Computed values

At the transition-state theory on r²SCAN+rVV10 level, bis(ethylcyclopentadienyl)ruthenium adsorbed on a full inhibitor layer of pyridine (bound by pyridine → C5H4N* + ½ H2; 4.7 per nm²) on clean (110) facet of W (supercell area 1.48 nm², p_gas = 10 Pa) (remark: not checked against measurements; with estimated vibrations) shows a log10 of the equilibrium fractional coverage by the intact molecule at 250 °C, ignoring reactions of -7.8.
At the r2SCAN meta-GGA level, the molecular O₂ interstitial defect in amorphous InZnO (In/Zn = 2/1) (site: beside a void, form at q = 0: triplet O₂, metal bonds: none on the first O, In at 2.56 Å on the second O) (remark: a learned potential made the glass; not checked against measurements, and a related check on crystals missed; one site in one model; in a larger cell the conduction band may take its electrons) shows a U_eff of -0.40 eV.
At the r2SCAN meta-GGA level, a Zn atom (neighbours O at 1.91, 1.96, 2.02 and 2.08 Å; nearest metal In at 3.06 Å; 2.66 Å from the defect) at interstitial H (charge +1; as a hydroxyl; nearest metals In at 2.5 Å, In at 2.7 Å, Zn at 2.7 Å, In at 2.9 Å and In at 3.1 Å) in amorphous multicomponent oxide with In, Ga and Zn cations in a mole ratio of 10:1:1 (remark: not checked against measurements; a learned potential made the glass; without the cell's charged background, about 0.2 eV higher per unit of positive charge; with the core hole its sign may differ) shows a Zn 1s binding energy shift in the initial-state approximation, relative to the Zn mean in the pristine film of 0.45 eV and an initial-state Zn 1s core-level binding energy shift relative to the same atom in the defect-free structure of 0.72 eV.
At the PBEsol on r²SCAN geometries level, antimony in place of an nickel atom in amorphous Zr₆₁Ni₃₉ (sample mean, one value per site) (remark: not checked against measurements; a learned potential made the glass; some hops end in hardly any well; only 2 sites gave a value; sites were chosen for an easy hop of the host's atom) shows an energy barrier for hopping into an adjacent Ni vacancy of 0.11 eV.
According to B2GP-PLYP-D3(BJ)//ωB97X-D3(BJ), the gas-phase reaction e + CaBr → Br⁺ + Ca + 2e (remark: not checked against measurements) has a reaction threshold energy from thermochemistry at 0 K of 15.22 eV.
At the HSE06 hybrid DFT level, C on Si's site next to Mg on Si's site in α-quartz SiO2 in P3221 (charge -1, spin 1/2, about C1 symmetry, nucleus: O with 1 Si at 1.66 Å, with the most spin) shows a ¹⁷O isotropic hyperfine coupling constant of -39.4 MHz, a ¹⁷O anisotropic hfi parameter (A∥ − a)/2 of -135 MHz, an e²qQ/h for ¹⁷O of -15.6 MHz, an asymmetry parameter η of 0.47, an integrated spin magnetization in the atom's Voronoi volume of 0.927 electrons and an atomic s spin population ρs (PAW sphere) of 0.012 electrons.
At the r²SCAN+rVV10 level, benzaldehyde adsorbed on amorphous HfO2 with 6.7 OH per nm² (intact molecule, surface coverage 0.84 nm^-2) (remark: one small patch, and a learned potential made the glass) shows a deformation energy of the surface of 0.22 eV, an energy cost of distorting the adsorbate from its free geometry to its adsorbed geometry of 0.04 eV, an interaction energy between the deformed adsorbate and the deformed surface of -1.66 eV and an Ec^nl contribution to E_ads of -0.56 eV.
According to transition-state theory on r²SCAN+rVV10, the reaction Ru(C6H6)(chd) → Ru(chd)* + C6H6* (and then C6H6 leaves to the gas; Ru(C6H6)(chd) = (benzene)(1,3-cyclohexadiene)ruthenium) on clean TiN(100) (supercell area 1.16 nm², p_gas = 10 Pa) (remark: this method missed its lab check on sticking probabilities; a higher saddle may lie on the way; an upper limit; the adsorbed molecule has a nearly broken bond) has a log10 of the site-normalised net rate (s⁻¹) at 150 °C, parallel reactions not considered of 4.2, a log10 of the site-normalised net rate (s⁻¹) at 250 °C, parallel reactions not considered of 4.2, a log10 of the site-normalised net rate (s⁻¹) at 350 °C, parallel reactions not considered of 4.1 and a log10 of the site-normalised net rate (s⁻¹) at 450 °C, parallel reactions not considered of 4.1.
According to r²SCAN+rVV10, NO adsorbed on bare Pt(111) (coverage 0.94 per nm², intact) (remark: the program warned about an electronic state) has a deformation energy of the surface of 0.24 eV, an energy cost of distorting the adsorbate from its free geometry to its adsorbed geometry of 0.11 eV, an interaction energy between the deformed adsorbate and the deformed surface of -2.43 eV, an Ec^nl contribution to E_ads of -0.18 eV, a zero-point vibrational energy difference upon adsorption of 0.07 eV and a highest normal-mode wavenumber of the adsorbate in the harmonic approximation of 1529 cm^-1.
According to DFT (PBEsol), Au in Fm-3m (in shear on (001) along [110], other stresses relaxed) (remark: past the first instability in r2SCAN) has a true shear stress at a shear strain of 10.5% of 2.43 GPa, a true shear stress at a shear strain of 12.2% of 2.56 GPa, a true shear stress at a shear strain of 14% of 2.63 GPa, a true shear stress at a shear strain of 15.3% of 2.64 GPa, a true shear stress at a shear strain of 17.5% of 2.60 GPa and a true shear stress at a shear strain of 21% of 2.48 GPa.
At the DFT (PBEsol) level, the band of the O-H stretch of OH bonded to Si (one mode per cell) at the reacting site after the step H2O(g) → OH* + H* (at the two atoms of one dimer (bare Si and bare Si)) on clean, 2×1-reconstructed (001) face of silicon (2.4 nm² supercell) (remark: the product may have lower forms) shows a harmonic vibrational frequency of 3684 cm^-1.
At the DFT (PBEsol) level, monoclinic (P21/c) HfO2 with Zr on 50% of the cation sites, with the dopants filling adjacent cation planes in turn, normal to the polar phase's b axis (stress-free, Hf16Zr16O64 cell) shows a tr(ε^S)/3 (static, relative) of 19.4, a minimum principal value of the static relative permittivity tensor at fixed strain of 15.9, an intermediate principal value of the clamped static dielectric tensor of 20.1 and a largest principal static relative permittivity ε^S of 22.2.
At the LAK level, Nb₄B₃C₂ in Cmcm (r²SCAN geometry, c < a < b setting) shows a Sharvin conductance per unit area through the (111) plane of 0.416 ×10¹⁵ S/m².
At the rev-vdW-DF2 level, the reaction Ir(EtCp)(cod)(g) + 81/2 N2O(g) → Ir(s) + 15 CO2(g) + 81/2 N2(g) + 21/2 H2O(g) (cod: 1,5-cyclooctadiene) (remark: this method missed its lab check, putting depositions too far uphill) shows a ΔE_rxn (electronic) of -95.07 eV, a Gibbs free energy of reaction at 200 °C and 1 bar partial pressure of each gas of -114.78 eV, a Gibbs free energy of reaction at 300 °C and 1 bar partial pressure of each gas of -118.50 eV and a Gibbs free energy of reaction at 400 °C and 1 bar partial pressure of each gas of -122.29 eV.
According to r2SCAN meta-GGA, a Ga atom (bonded to 4 O; to 5 O without the defect; 2.54 Å from the defect) at an O vacancy (charge +2; the missing O was bonded to 3 Ga and 1 Zn; nearest metals Ga at 1.9 Å, Zn at 2.4 Å, Ga at 2.4 Å, Ga at 2.5 Å and Ga at 3.2 Å) in amorphous Ga-Zn-O with Ga:Zn = 5:1 (remark: not checked against measurements; a learned potential made the glass; without the cell's charged background, about 0.2 eV higher per unit of positive charge; with the core hole its sign may differ) has a Ga 1s binding energy shift in the initial-state approximation, relative to the Ga mean in the pristine film of 0.91 eV and an initial-state Ga 1s core-level binding energy shift relative to the same atom in the defect-free structure of 0.39 eV.
According to HSE06 (partly with r²SCAN force constants) + T-matrix and Boltzmann transport, B at a substitutional site (B_{C}) in C in Fd-3m (charge 0, 1 unpaired e⁻, defect conc. 1E20/cm³) (remark: the same calculation in r2SCAN missed its lab check; leaves out scattering by the defect's spin or reorientation; the change in the bonds probably reaches beyond the atoms calculated; rough, as its electronic state depends on the k-points; the force constants are rough) has a ⟨τph-def⁻¹⟩ at 4 THz (mass difference only) of 0.00040 ns⁻¹, a ⟨τph-def⁻¹⟩ at 6 THz (mass difference only) of 0.0021 ns⁻¹, a ⟨τph-def⁻¹⟩ at 8 THz (mass difference only) of 0.0070 ns⁻¹, a ⟨τph-def⁻¹⟩ at 12 THz (mass difference only) of 0.042 ns⁻¹, a ⟨τph-def⁻¹⟩ at 16 THz (mass difference only) of 0.20 ns⁻¹ and a ⟨τph-def⁻¹⟩ at 24 THz (mass difference only) of 0.95 ns⁻¹.
At the HSE06+D3(BJ) level, an O dangling bond with a single Al back neighbor near the interface of an amorphous Al₂O₃ film on monolayer WSe₂ (z = 1.0 Å into amorphous Al₂O₃, with z = 0 at interface 2) (remark: one site in one model; a metastable level; not converged with the cell's size; this method missed its lab check; includes rebonding) shows a vertical level above valence band of monolayer WSe2 (charge +1 to 0) of 1.15 eV, a Franck-Condon shift in the final state of the +1 → 0 charge transition of 1.12 eV and a configuration coordinate displacement ΔQ for the +1/0 transition of 25.3 amu^½ Å.
At the r²SCAN+rVV10 level, the etch step (*C)3SiH + OH(g) → (*C)3Si• + H2O(g) (OH• taking H) on 4H-SiC(0001), with one H on each top Si atom (0.98 nm² cell) (remark: on the hexagonally stacked one of this polytype's two terraces) shows an outward dipole difference per cell, μ_final − μ_initial, between the surfaces after and before the step, with any gaseous product desorbed of -0.01 e Å.
According to r2SCAN meta-GGA, C on O's site next to interstitial H in monoclinic ZrO2 in P21/c (charge -1, on the O site with 4 Zr at 2.15 to 2.27 Å) (remark: such values missed their lab check) has an average initial-state O 1s core-level shift (CLS, binding-energy scale) from pristine bulk for 2 atoms in the shell 2.5 Å from the defect center, lower in value of the shell's 2 environments of -0.23 eV, an O 1s BE shift vs. defect-free bulk in the initial-state approximation (single atom 2.5 Å from the defect centre, higher-valued of 2 environments at this distance) of -0.19 eV, an O 1s binding energy shift relative to defect-free bulk in the initial-state approximation (single atom 2.7 Å from the defect centre) of -0.27 eV, an O 1s binding energy shift relative to defect-free bulk in the initial-state approximation (single atom 2.8 Å from the defect centre) of -0.20 eV, an average initial-state O 1s core-level shift (CLS, binding-energy scale) from pristine bulk for 2 atoms in the shell 3.1 Å from the defect center, lower in value of the shell's 2 environments of -0.24 eV and an O 1s BE shift vs. defect-free bulk in the initial-state approximation (single atom 3.1 Å from the defect centre, higher-valued of 2 environments at this distance) of -0.16 eV.
At the HSE06 on r²SCAN geometries level, an In atom (neighbours O at 2.13, 2.17, 2.18, 2.25, 2.32 and 2.50 Å; nearest metal Zn at 3.06 Å; 4.35 Å from the defect) at an O vacancy (charge +1; the missing O was bonded to 1 In, 1 Ga and 2 Zn; nearest metals Zn at 1.6 Å, Ga at 1.9 Å, Zn at 2.3 Å, In at 3.0 Å and Ga at 3.2 Å) in amorphous InGaZnO4 (remark: not checked against measurements; a learned potential made the glass; the structure isn't a minimum in HSE06; this method's Ga and In couplings were 30 to 70% too small in two measured radicals; the isotropic part lacks core polarization; this form is never the stable one in HSE06) shows a Fermi contact term for ¹¹⁵In of 47.2 MHz, a principal value of A(¹¹⁵In) with the smallest magnitude of 46.6 MHz, a ¹¹⁵In hyperfine coupling tensor principal component (intermediate in magnitude) of 46.8 MHz and a largest-magnitude principal value of the ¹¹⁵In hyperfine tensor of 48.2 MHz.
At the rev-vdW-DF2 level, 1T-SnS₂ (monolayer, free-standing), defect: N adatom (remark: the same atoms are lower as another defect; not checked against measurements) shows a binding energy of the free neutral atom to the sheet (positive if bound) of 2.67 eV.
At the ωB97M-V without VV10//ωB97X-D3(BJ) level, gaseous LuH2 (name: lutetium dihydride) (remark: not checked against measurements) shows a mean static electronic polarisability of 12.6 Å³.
At the rev-vdW-DF2 level, the reaction Al(N(CH3)2)2(Me-amd)* → Al(N(CH3)2)(Me-amd)* + N(CH3)2* on Al-terminated θ-CuAl2(001) (Me-amd: N,N'-dimethylacetamidinate) (remark: this method missed its lab check) shows a forward activation barrier from the adsorbed reactant of 1.08 eV and an apparent activation barrier, referenced to the gas-phase reactant of -1.49 eV.
According to r²SCAN ΔSCF, an O atom (of a hydroxyl; neighbours Zn at 1.94 Å (which has 4 O), Zn at 2.03 Å (5 O), Zn at 2.07 Å (4 O); H at 1.020 Å; 1.02 Å from the defect) at interstitial H (charge +1; as a hydroxyl; nearest metals Zn at 2.2 Å, Zn at 2.4 Å, Zn at 2.4 Å, Ga at 2.6 Å and Zn at 2.8 Å) in amorphous multicomponent oxide with In, Ga and Zn cations in a mole ratio of 1:3:6 (remark: a learned potential made the glass; includes a lasting rearrangement of the glass; without the cell's charged background, about 0.2 eV higher per unit of positive charge) has an O 1s core-level binding energy shift relative to the O average in the defect-free film of 1.26 eV.
At the scalar-relativistic MP2 level, a pair of neutral Rh and Re atoms in vacuum (lowest state identified, spin-unrestricted SCF) (remark: less sure, as one determinant describes the pair poorly; unlike r2SCAN's) shows a net number of unpaired spins at a separation of 2.2 Å of 2.
At the HSE06 hybrid DFT level, Ni migration by the interstitial mechanism in β-Ga2O3 in C2/m (path: the lowest for long-range travel along one line, charge +2) (remark: a rival form or path lies close; not checked against measurements) shows an activation volume for migration (positive when the barrier increases with pressure) of -4.2 Å³.
According to r²SCAN-D4//ωB97X-D3(BJ), the gas-phase dissociation ZrPhCl3 → ZrCl3 + Ph (remark: not checked against measurements) has a bond dissociation energy D_0 of 3.25 eV.
At the rev-vdW-DF2 level, the vanadium boride V₃B₂ in P4/mbm (remark: not checked against measurements) shows a harmonic formation enthalpy at 298 K of -0.739 eV per atom.
According to DFT (PBEsol), Hf at an Ru lattice site, (0001)⟨11-20⟩ edge dislocation, in Ru in P6₃/mmc (1/3⟨11-20⟩(0001) slip system, line direction ξ = ⟨1-100⟩, 1 defect per 9.3 Å of line length) has a nearest-neighbor distance of Hf in the bulk of 2.69 Å and a Löwdin charge of Hf in the bulk of -0.04 e.
According to PBE0-D3(BJ)//ωB97X-D3(BJ), the gas-phase dissociative ionization e⁻ + HfF2(NMe2)2 → HfF2(NMe2) + NMe2⁺ + 2 e⁻ (remark: not checked against measurements; a ground state's spin is unsure; the ion is taken intact, though it has a lower isomer) has a reaction threshold energy from thermochemistry at 0 K of 12.55 eV.
At the r²SCAN+rVV10//rev-vdW-DF2 level, Rh(cyclo[CCH₂CH₂CHCHCH₂CH₂CH])/Rh(211) (remark: the same calculation in rev-vdW-DF2 missed its lab check; the slab's lower magnetic state isn't used) shows a ΔEf (vs. Rh(s), CH₄(g), H₂(g)) of 6.66 eV.
At the DD-RSH-CAM level, W in an interstitial position (Wᵢ) in trigonal LiNbO₃ (remark: a lower state may be missing; an unsure finite-size correction; the guest may have taken a host atom's site; this method missed its lab check on levels) shows a FWHM at 300 K of the luminescence from hole capture by a centre of charge +5 of 0.85 eV.